{"compound": "cotunnite HfO₂", "space_group": "Pnma", "system": "+2% isotropic strain within the (010) plane", "method": "DFT-LDA", "strain-induced change in total energy [meV per atom]": 12.33, "direction-averaged in-plane stress σip (positive for tension) [GPa]": 10.22}
{"compound": "ordered PtGe₀.₅Si₀.₅", "space_group": "P2₁/m", "system": "-0.5% isotropic strain within the (001) plane", "method": "CHGNet 0.3.0 (machine-learned potential)", "remark": "doubtful: it relaxed to a cell whose proportions differ from the given one's by over 8%", "strain-induced change in total energy [meV per atom]": 0.409, "direction-averaged in-plane stress σip (positive for tension) [GPa]": -0.591}
{"compound": "MgZn3O4", "space_group": "P3m1", "system": "-0.8% biaxial strain in the (0001) plane", "method": "PET-OMat-S (machine-learned potential)", "strain-induced change in total energy [meV per atom]": 0.980, "direction-averaged in-plane stress σip (positive for tension) [GPa]": -1.597}
{"compound": "SSb₆Te₈", "system": "2D sheet, in-plane εxx = εyy = +1.6%", "method": "MACE-MPA-0 (machine-learned potential)", "strain-induced change in total energy [meV per atom]": 3.163, "mean in-plane stress (σxx + σyy)/2 (negative in compression) [N/m]": 0.956}
{"compound": "CoMnNi", "space_group": "P3m1", "system": "-1.5% isotropic strain within the (0001) plane", "method": "MEAM (force field)", "strain-induced change in total energy [meV per atom]": 5.485, "direction-averaged in-plane stress σip (positive for tension) [GPa]": -5.267}
{"compound": "L10 FeNi", "system": "uniaxial strain ∥ [001]: +0.75%", "method": "EAM (force field)", "strain-induced change in total energy [meV per atom]": 0.202, "stress along the uniaxial loading direction (positive for tension) [GPa]": 0.856}
{"compound": "ordered Mg₀.₇₅Zn₀.₂₅O", "space_group": "R3̄m", "system": "-3% isotropic strain within the (0001) plane", "method": "rigid-ion Morse (force field)", "strain-induced change in total energy [meV per atom]": 20.38, "direction-averaged in-plane stress σip (positive for tension) [GPa]": -12.17}
{"compound": "Ba₃O₉Ti₂Zr", "space_group": "Pmm2", "system": "uniaxial strain ∥ [010]: -1.6%", "method": "rigid-ion Morse (force field)", "remark": "doubtful", "strain-induced change in total energy [meV per atom]": 2.459, "stress along the uniaxial loading direction (positive for tension) [GPa]": -3.719}
{"compound": "ordered Mg₀.₆₂₅Zn₀.₃₇₅O", "space_group": "R3m", "system": "-1.5% isotropic strain within the (0001) plane", "method": "PET-OMAD-S+D3(BJ) (machine-learned potential)", "strain-induced change in total energy [meV per atom]": 5.155, "direction-averaged in-plane stress σip (positive for tension) [GPa]": -5.970}
{"compound": "hexagonal Br₃La", "system": "-1.2% isotropic strain within the (0001) plane", "method": "DFT (PBEsol)", "strain-induced change in total energy [meV per atom]": 0.999, "direction-averaged in-plane stress σip (positive for tension) [GPa]": -0.408}
{"compound": "ordered GeSe₀.₅Te₀.₅", "space_group": "P2₁/m", "system": "under +1.2% shear between [010] and [100]", "method": "r2SCAN+rVV10", "strain-induced change in total energy [meV per atom]": 0.608, "shear stress component [GPa]": 0.626}
{"compound": "ordered Sr₀.₅Ca₀.₅TiO₃", "space_group": "I4̄2m", "system": "+0.8% isotropic strain within the (001) plane", "method": "MACE-MPA-0 (machine-learned potential)", "strain-induced change in total energy [meV per atom]": 1.386, "direction-averaged in-plane stress σip (positive for tension) [GPa]": 2.303}
{"compound": "ordered Sn₀.₅Si₀.₅O₂", "space_group": "Cmmm", "system": "-2% isotropic strain within the (001) plane", "method": "DFT (PBEsol)", "strain-induced change in total energy [meV per atom]": 11.52, "direction-averaged in-plane stress σip (positive for tension) [GPa]": -9.101}
{"compound": "C₂NbTi", "space_group": "P4/mmm", "system": "+3% isotropic strain within the (001) plane", "method": "SevenNet-l3i5 (machine-learned potential)", "strain-induced change in total energy [meV per atom]": 39.19, "direction-averaged in-plane stress σip (positive for tension) [GPa]": 18.08}
{"compound": "Ge₃Ni₂Pt₄", "space_group": "Amm2", "system": "uniaxial strain ∥ [001]: -1%", "method": "PET-OMat-S (machine-learned potential)", "strain-induced change in total energy [meV per atom]": 0.392, "stress along the uniaxial loading direction (positive for tension) [GPa]": -0.799}
{"compound": "InN₄Sc₂Y", "space_group": "Pmm2", "system": "+1% isotropic strain within the (001) plane", "method": "PET-OMAD-S (machine-learned potential)", "strain-induced change in total energy [meV per atom]": 2.896, "direction-averaged in-plane stress σip (positive for tension) [GPa]": 3.729}
{"compound": "ordered Ta₀.₂₅Nb₀.₇₅As₀.₅P₀.₅", "space_group": "Cm", "system": "(001) in-plane biaxial strain of +2%, no out-of-plane cell relaxation", "method": "r2SCAN meta-GGA", "strain-induced change in total energy [meV per atom]": 16.09, "direction-averaged in-plane stress σip (positive for tension) [GPa]": 7.608}
{"compound": "AlAs₃Ga₂", "space_group": "P3m1", "system": "-0.75% isotropic strain within the (0001) plane", "method": "GFN1-xTB (tight binding)", "strain-induced change in total energy [meV per atom]": 0.954, "direction-averaged in-plane stress σip (positive for tension) [GPa]": -0.913}
{"compound": "ordered CuIn₀.₅Ga₀.₅O₂", "space_group": "P3̄m1", "system": "+2.4% isotropic strain within the (0001) plane", "method": "PBE+D4", "strain-induced change in total energy [meV per atom]": 8.572, "direction-averaged in-plane stress σip (positive for tension) [GPa]": 4.671}
{"compound": "ordered Mg₀.₅Hg₀.₅F₂", "space_group": "Cmmm", "system": "+1.6% isotropic strain within the (100) plane", "method": "DFT (PBE)", "strain-induced change in total energy [meV per atom]": 3.763, "direction-averaged in-plane stress σip (positive for tension) [GPa]": 2.949}
{"compound": "AlN₃ScY", "space_group": "P3m1", "system": "+1.5% isotropic strain within the (0001) plane", "method": "r2SCAN meta-GGA", "strain-induced change in total energy [meV per atom]": 7.049, "direction-averaged in-plane stress σip (positive for tension) [GPa]": 6.710}
{"compound": "ordered LiTa₀.₅Nb₀.₅O₃", "space_group": "R3̄", "system": "+1% isotropic strain within the (0001) plane", "method": "SevenNet-l3i5 (machine-learned potential)", "strain-induced change in total energy [meV per atom]": 1.533, "direction-averaged in-plane stress σip (positive for tension) [GPa]": 2.203}
{"compound": "CoFe₃Pt₄", "space_group": "C2/m", "system": "ε = +1% along [001], all other strain components zero", "method": "EAM (force field)", "strain-induced change in total energy [meV per atom]": 1.247, "stress along the uniaxial loading direction (positive for tension) [GPa]": 3.091}
{"compound": "GaInO₄Zn", "space_group": "R3m", "system": "+0.8% isotropic strain within the (0001) plane", "method": "PET-MAD-S 1.6 (machine-learned potential)", "strain-induced change in total energy [meV per atom]": 1.208, "direction-averaged in-plane stress σip (positive for tension) [GPa]": 2.100}
{"compound": "TiNb3Li4", "space_group": "Im-3m", "system": "-3% biaxial strain in the (111) plane, other dimensions held", "method": "MACE-MPA-0 (machine-learned potential)", "strain-induced change in total energy [meV per atom]": 13.84, "direction-averaged in-plane stress σip (positive for tension) [GPa]": -5.229}
{"compound": "MgZn2S3", "space_group": "Cc", "system": "+1.8% shear strain between [001] and [010]", "method": "SevenNet-l3i5 (machine-learned potential)", "strain-induced change in total energy [meV per atom]": 0.622, "shear stress component [GPa]": 0.522}
{"compound": "WZ AlAs", "system": "+1.2% isotropic strain within the (101̄0) plane", "method": "GFN1-xTB (tight binding)", "strain-induced change in total energy [meV per atom]": 2.286, "direction-averaged in-plane stress σip (positive for tension) [GPa]": 1.392}
{"compound": "Ba3B2N4", "space_group": "P212121", "system": "+2.4% biaxial strain in the (001) plane, other dimensions held", "method": "PET-MAD-S 1.6+D3(BJ) (machine-learned potential)", "strain-induced change in total energy [meV per atom]": 8.472, "direction-averaged in-plane stress σip (positive for tension) [GPa]": 2.829}
{"compound": "O₆PbSrTi₂", "space_group": "Pmm2", "system": "(100) in-plane biaxial strain of +2.4%, no out-of-plane cell relaxation", "method": "DFT (PBEsol)", "strain-induced change in total energy [meV per atom]": 10.16, "direction-averaged in-plane stress σip (positive for tension) [GPa]": 5.473}
{"compound": "AlInO₃", "space_group": "R3c", "system": "uniaxial strain ∥ [11̄00]: +1%", "method": "SevenNet-0 (machine-learned potential)", "strain-induced change in total energy [meV per atom]": 0.784, "stress along the uniaxial loading direction (positive for tension) [GPa]": 2.364}
{"compound": "LaNbO₆Sr₂", "space_group": "Pmm2", "system": "-1.5% isotropic strain within the (001) plane", "method": "PET-OMat-S (machine-learned potential)", "strain-induced change in total energy [meV per atom]": 2.761, "direction-averaged in-plane stress σip (positive for tension) [GPa]": -1.648}
{"compound": "TiSi2C3", "space_group": "I-4m2", "system": "-2% biaxial strain in the (001) plane", "method": "DFT-LDA", "strain-induced change in total energy [meV per atom]": 10.47, "direction-averaged in-plane stress σip (positive for tension) [GPa]": -7.502}